Calculated properties

At the PBE level, HfZrTiSiO8 [No. 119] (biaxial ε_∥ = +1%, (110) plane) shows a lattice constant a of 6.738 Å, a lattice constant c of 6.276 Å, a density of 5.521 g/cm³, a mean distance to the nearest neighbour of 1.798 Å, a shortest distance from Si to its first shell of neighbours of 1.654 Å and a longest distance from Si to its first shell of neighbours of 1.654 Å. According to r2SCAN, hcp lutetium has a density of states within about 0.2 eV of the Fermi level of 1.652 states/eV per atom and a mean Fermi velocity of 3.028 10⁵ m/s. According to GFN1-xTB (tight binding), a sheet of WMoS4 (+0.8% uniaxial strain along a shortest lattice vector) has an energy relative to the unstrained cell of 0.574 meV/atom and a uniaxial stress, positive in tension of 0.742 N/m. According to r2SCAN, CdHgSTe [No. 25] (biaxial ε_∥ = +1%, (001) plane) has a lattice constant a of 4.474 Å, a lattice constant b of 4.478 Å, a lattice constant c of 6.093 Å, a density of 6.428 g/cm³, a mean distance to the nearest neighbour of 2.655 Å and a shortest distance from Cd to its first shell of neighbours of 2.590 Å. According to r2SCAN, ZrSi4C3Ge2 [No. 160] (remark: doubtful: it includes the strain energy of another functional's geometry) has an energy of formation of 0.05 eV/atom. At the PBEsol level, CeRuPO [No. 129] shows a volume of 15.6 Å³/atom. At the r2SCAN level, TaW3S2Se6 [No. 6] (+0.75% strain applied along the [001] axis) shows a density of states within about 0.4 eV of the Fermi level of 0.236 states/eV per atom. According to rVV10, AsSb3 [No. 8] (+1% biaxial strain parallel to (100), zero out-of-plane strain) has a mean distance to the nearest neighbour of 2.785 Å, a shortest distance from As to its first shell of neighbours of 2.708 Å and a longest distance from As to its first shell of neighbours of 2.797 Å. At the GFN1-xTB (tight binding) level, SnSi4C5 [P3m1] shows a lowest optical phonon at the zone centre (negative if imaginary) of 87.65 cm⁻¹. According to PBE, SnGeSe4 [P-421m] (remark: without LO-TO splitting) has a top optical phonon of 194 cm-1. At the r2SCAN level, indium gallium arsenide (InGaAs2) [No. 156] (biaxial ε_∥ = -1.6%, (0001) plane) shows a lattice constant a of 4.084 Å, a lattice constant c of 13.83 Å, a density of 5.559 g/cm³, a mean distance to the nearest neighbour of 2.505 Å, a shortest distance from In to its first shell of neighbours of 2.570 Å and a longest distance from In to its first shell of neighbours of 2.642 Å. At the PBE level, HfSiO4 (hafnium silicate) [No. 119] shows a static permittivity of 27.9. Measurements on HfSiO4 (amorphous) find a static permittivity of 11. According to LDA, Sn4S3Se5 [P3m1] (on the lattice of Mo4S3Se5) has a density of states within about 0.4 eV of the Fermi level of 0.613 states/eV per atom. According to PBEsol, AlBNAs [No. 25] has a volume of 12.2 Å³/atom. At the PBEsol level, lithium lanthanum antimonide (LiLaSb2) [No. 129] shows a volume of 25.6 Å³/atom. According to rev-vdW-DF2, WMoSTe3 [P3m1] (-1.2% biaxial strain in the (0001) plane) (remark: doubtful) has a mean electron mass of 0.89 m_e. At the PBEsol level, Zr2Co2PSb [No. 160] shows an energy of formation of -0.91 eV/atom. According to PET-OMat-S (machine-learned potential), Ni3Ag3Sn2 [R3m] (at 20 GPa) has a volume of 14.1 Å³/atom. According to PBE, a two-dimensional crystal of Fe2PCl (ε_xx = +1%, other strain components zero, x ∥ shortest lattice vector) has a net moment of 1.30 μB/atom. At the LDA level, barium bismuth tantalum oxide (Ba2BiTaO6) [No. 123] shows a volume of 15.3 Å³/atom. According to WC, Hf2SnGeO8 [No. 65] (+1.5% biaxial strain parallel to (010), zero out-of-plane strain) has a theoretical smallest direct gap of 1.687 eV. According to rVV10, W2SSe3 [No. 156] (+1.5% strain applied along the [1-100] axis) has an energy relative to the unstrained cell of 2.295 meV/atom and a uniaxial stress, positive in tension of 2.560 GPa. According to PBEsol, sodium iridium platinum oxide (Na8IrPtO8) [No. 83] has a lattice constant a of 7.117 Å, a lattice constant c of 4.683 Å, a density of 4.894 g/cm³, a mean distance to the nearest neighbour of 2.090 Å, a shortest distance from Pt to its first shell of neighbours of 1.962 Å and a longest distance from Pt to its first shell of neighbours of 1.962 Å. At the PBE level, strontium lead titanium oxide (SrPbTi2O6) [No. 123] shows an energy of formation of -2.73 eV/atom.